Calculated properties

Calculations on a surface Si atom (bonded to 3 O, and to C of the adsorbate; 1.3 Å below the adsorbate-free surface's top heavy atom) beside reacted CO (inserted into a surface Si-O bond) on dried amorphous SiO2, with strained, exposed Si and 1.4 free OH per nm² (coverage 0.69 per nm²) with r2SCAN+rVV10 (remark: one small patch, and a learned potential made the glass; the surface is metastable, as it has a lower form; other products may be lower) yield a smallest bond length d(Si–O) of 1.63 Å, a Si-O bond length (max) of 1.66 Å and a Si–C bond length to the adsorbate of 1.91 Å.